Mo(321) with adsorbed SiH3OC(CH3)(CHC(CH3)(O)) / r2SCAN+rVV10//rev-vdW-DF2 (remark: the same calculation in rev-vdW-DF2 missed its lab check on binding energies; a lower, chelated state may have been missed; some starts fell apart, so it may be short-lived) / harmonic free energy of adsorption at 10 Pa (200 °C) -3.30 eV / harmonic free energy of adsorption at 10 Pa (300 °C) -2.97 eV / harmonic free energy of adsorption at 10 Pa (400 °C) -2.64 eV
triclinic ordered Hf0.5Zr0.5O2 (space group P-1, #2), sodium interstitial (Na_i), ordered alloy / DD-RSH-CAM (remark: a lower state may be missing; the carriers may be the host's own; a further charge may be stable; this method missed its lab check) / highest stable charge 1 e / lowest stable charge 0.00 e
loss of the N(CH3)2 ligand from adsorbed Al(N(CH3)2)(Cp) to form surface-bound Al(Cp) and N(CH3)2 species on Al/Co-terminated CoAl(110) / harmonic transition-state theory on rev-vdW-DF2 (remark: this method missed its lab check on barriers) / log10 of the forward rate constant in s⁻¹ (200 °C) 0.6 / log10 of the forward rate constant in s⁻¹ (300 °C) 2.9 / log10 of the forward rate constant in s⁻¹ (400 °C) 4.5 / log10 of the backward rate constant in s⁻¹ (300 °C, per site at unit coverages) 5.7
bixbyite In2O3 (space group Ia-3), vacancy of In next to a vacancy of O, in its lowest form at each charge / r2SCAN (remark: not checked against measurements) / lowest principal value of the elastic dipole (positive if it expands the crystal) (charge -1, Fermi level at the valence band top) -0.8 eV / middle principal value of the elastic dipole (positive if it expands the crystal) (charge -1, Fermi level at the valence band top) 5.3 eV / highest principal value of the elastic dipole (positive if it expands the crystal) (charge -1, Fermi level at the valence band top) 6.3 eV
amorphous SiO2 with an areal OH density of 4.1 groups/nm², reaction O-H* + (O)2MoCl3* → (O)3MoCl2* + HCl (later ligand exchange; following O-H* + MoCl5 → O-MoCl4* + HCl and then O-H* + O-MoCl4* → (O)2MoCl3* + HCl; the grafted Mo is bonded to two O of the surface), slab model with a 1.45 nm² lateral cell / transition-state theory on HSE06-D3(BJ)//r2SCAN+rVV10 with a CCSD(T) cluster correction (remark: r2SCAN+rVV10 missed its lab check on barriers; one patch of a glass that a learned potential made; the products lie above the transition state) / log10 of the rate constant of crossing the barrier in s⁻¹ (100 °C) 0.2 / log10 of the rate constant of crossing the barrier in s⁻¹ (200 °C) 2.6 / log10 of the rate constant of crossing the barrier in s⁻¹ (300 °C) 4.1 / log10 of the rate constant of crossing the barrier in s⁻¹ (400 °C) 5.2
NiAl (space group Pm-3m), Re on Al's site / PBEsol + defect scattering theory (remark: not checked against measurements; it's magnetic in only some functionals) / residual resistivity in the dilute limit 20.8 μΩ cm per at.%
gas-phase dissociative ionization e⁻ + SnMe(CF3) → Sn(CF3) + CH3⁺ + 2 e⁻ / ωB97M-V//ωB97X-D3(BJ) (remark: not checked against measurements) / thermochemical threshold energy at 0 K 12.16 eV
bare W(110), reaction Hf(NMe2)4 → C8H23HfN4* + H* (by C-H scission; Hf(NMe2)4 = tetrakis(dimethylamido)hafnium) at a full inhibitor layer of acetic acid (bound by AcOH → C2H3O2* + ½ H2; 7.4 per nm²), less one molecule per cell,, 1.48 nm² cell / r2SCAN+rVV10 / Bader charge of the reacting W atom at the transition state 0.22 e / Bader charge of the reacting C atom at the transition state 0.54 e / Bader charge of the reacting H atom at the transition state -0.30 e